First-principles data

With r2SCAN meta-GGA, we obtain for a Zn atom (bonded to 5 O; 3.45 Å from the defect) at interstitial H (charge -1; as H on metal; nearest metals Zn at 1.7 Å, In at 2.0 Å, Zn at 2.8 Å, In at 3.3 Å and Zn at 3.4 Å) in amorphous In-Ga-Zn oxide (In:Ga:Zn = 1:1:4) (remark: such values missed their lab check; a learned potential made the glass; usually not the lowest form at this charge) a ⁶⁷Zn quadrupolar coupling constant C_Q of -18.2 MHz and a quadrupolar asymmetry of 0.31.